First-principles data

Q: What does rev-vdW-DF2 give for the band of the Si-O stretch of OH bonded to Hf and Si (one mode per cell) at the reacting site after the step O-HfI3* + H2S → O-HfI2(SH)* + HI (earlier: HfI4 binds at O-H and loses I as HI) on α-cristobalite SiO2(101) slab bearing 4.9 single silanols (≡Si-OH) per square nanometer of surface (1.6 nm² cell) (remark: not checked against measurements; the product may have lower forms)?
A: The infrared intensity I_⊥ (per cell, field perpendicular to the surface plane) is 58 km/mol.

Task: estimate the DFT-HSE06 result for a complex of a substitutional carbon impurity at the aluminum site and a substitutional germanium impurity at the aluminum site in α-Al2O3 (charge +1, spin 1/2, about C3 symmetry, nucleus: Al with 6 O at 1.84 to 1.97 Å, 2.84 Å from the atom with the most spin, mean of 3 alike) (remark: the isotropic part lacks core polarization).
Answer: principal ²⁷Al hyperfine coupling of smallest magnitude 1.44 MHz, intermediate-magnitude principal value of the ²⁷Al hyperfine tensor 1.52 MHz and principal ²⁷Al hyperfine coupling of largest magnitude 4.36 MHz